r²SCAN ΔSCF on r²SCAN+rVV10 geometries run on clean m-HfO₂(001), surface Hf atom (bonded to 6 O; 0.8 Å below the adsorbate-free surface's top heavy atom) beside intact adsorbed HCOOH, coverage 0.95 per nm² (remark: its lab check passed, but had no case like this; the surface is metastable, as it has a lower form; its calibration, in a metal, may not carry over; at best metastable, as a reacted form is lower; a bond of the surface opens; less sure for a transition metal in a compound) finished: core-level Hf 4f7/2 binding energy (from the vacuum level of the adsorbate-free surface, calibrated to one measured line) = 22.29 eV